Simulation summary

[r²SCAN+U] inverse spinel NiAl2O4 in No. 91: bulk elastic modulus = 228 GPa
[r²SCAN+rVV10] C6H6IN in No. 145: bulk elastic modulus = 11 GPa
[r²SCAN+rVV10] BiSe2 in No. 12: bulk elastic modulus = 31 GPa
[r²SCAN+rVV10] Sr2CaP4 in Fdd2: bulk elastic modulus = 49 GPa